{"compound": "CoP", "space_group": "Pnma", "method": "r2SCAN meta-GGA", "interband ε2 (3 eV)": 11, "interband ε2 (5 eV)": 14}
{"compound": "tetragonal NiCoAs", "space_group": "P4/nmm, no. 129", "method": "r2SCAN meta-GGA", "quadrupole coupling size (Ni) [MHz]": 7.64, "highest NQR line (Ni) [MHz]": 4.16, "field gradient Vzz (As) [×10²¹ V/m²]": -5.69, "field gradient's asymmetry (As)": 0.22, "quadrupole coupling size (As) [MHz]": 42.8, "highest NQR line (As) [MHz]": 21.6}
{"compound": "monoclinic ZnPd2", "space_group": "P2/m, no. 10", "method": "r2SCAN meta-GGA", "interband ε2 (0.5 eV)": 71, "interband ε2 (0.75 eV)": 46, "interband ε2 (1 eV)": 31, "interband ε2 (1.25 eV)": 27, "interband ε2 (1.5 eV)": 24, "interband ε2 (2 eV)": 17}
{"compound": "tetragonal AlTiY2N", "space_group": "P4/mmm, no. 123", "method": "r2SCAN meta-GGA", "quadrupole coupling size (N) [MHz]": 1.30, "highest NQR line (N) [MHz]": 0.974}